ordered Ge0.4Si0.6 [No. 8] | HSE12s | calculated E_gap 1.0 eV
ordered Mg0.25Zn0.75Se0.75Te0.25 [No. 38], biaxial ε_∥ = +3%, (001) plane | hybrid DFT (HSE06) | calculated E_gap 2.2 eV
ScNbRuFe [F-43m] | rSCAN | calculated E_gap 0.0 eV
InSc3O [No. 221] | DFT (PBEsol) | calculated E_gap 0.0 eV
Cu3ScAl2O6 [C2/m] | HSEsol | calculated E_gap 3.5 eV
Mg3BeTe4 [No. 8], uniaxially strained by -1% along [010] | DFT (r2SCAN) | calculated E_gap 2.8 eV
YCu3AgZn2 [Fmm2] | DFT (r2SCAN) | calculated E_gap 0.0 eV
InTl3Ba4P4 [No. 8] | hybrid DFT (HSE06) | calculated E_gap 1.2 eV
AlCu2V [No. 225] | rSCAN | calculated E_gap 0.0 eV
PbSn2Te2Se [C2] | DFT (r2SCAN) | calculated E_gap 0.3 eV
CdHgSe2 [P3m1], 2 + 2 superlattice | optB88-vdW | calculated E_gap 0.0 eV
BiAuSr [No. 216] | hybrid DFT (HSE06) | calculated E_gap 0.0 eV
NbLaBa2O6 [No. 148], biaxial ε_∥ = -1.6%, (0001) plane | DFT (PBEsol) | calculated E_gap 3.2 eV
ordered VS0.5Se0.5Te [No. 160], keeping the Zr2SSeTe2 lattice | HLE17 | calculated E_gap 0.0 eV
Al2RhTi [No. 187] | BEEF-vdW | calculated E_gap 0.0 eV
FeAgO4 [I-4], on the lattice of RuAgO4 | optB86b-vdW | calculated E_gap 0.0 eV